Crystal, System, Functional, Remark, Stable charge state at the VBM of amorphous Al2O3 [e], Stable charge state with the Fermi level at the conduction band minimum of a-Al2O3 [e]
H-decorated O vacancy near the interface of amorphous Al2O3 on amorphous SiO2, "z = 1.7 Å into amorphous SiO2, with z = 0 at interface 1", TASK, one site in one model; shallow levels aren't counted; the passivant doesn't stay bonded at the defect, 3, -1